Calculated properties

At the PBE level, Cd2SSe (#166) (constrained to the Sn2SSe lattice) shows a calculated band-gap energy of 0.00 eV.
At the LDA level, L11 PtCu shows a basal-plane resistivity scaling figure of merit (ρ0λ) of 6.547 10⁻¹⁶ Ω m² and a bulk resistivity × MFP, c direction of 14.22 10⁻¹⁶ Ω m².
According to HSE06, barium zirconium titanium oxide (Ba3ZrTi2O9) (#123) (strained +1.5% in shear between [110] and [001]) has a calculated band-gap energy of 3.19 eV.
According to PBE+D3(BJ), ZrTiS2Se2 (#6) (-1.2% biaxial strain parallel to (100)) has a d_max from Se to its first coordination shell of 2.665 Å and an out-of-plane strain normal to (100) of 0.605 %.
At the MACE-MPA-0 (machine-learned potential) level, manganese ruthenium nickel germanide (MnRuNiGe) (#216) shows a volume of 13.1 Å3/atom.
At the LDA level, tungsten molybdenum selenide (WMoSe4) (#187) (+2.4% biaxial strain parallel to (0001), zero out-of-plane strain) shows an E_strained − E_unstrained of 16.39 meV per atom and an average in-plane stress (tensile positive) of 5.299 GPa.
According to MACE-MPA-0 (machine-learned potential), manganese silver zinc nitride (Mn6AgZnN2) (#123) has a volume of 11.7 Å3/atom.
At the rSCAN level, Zn3PbSSe2Te (Pm) (remark: doubtful: it includes the strain energy of another functional's geometry) shows a formation energy per atom of -0.62 eV atom⁻¹.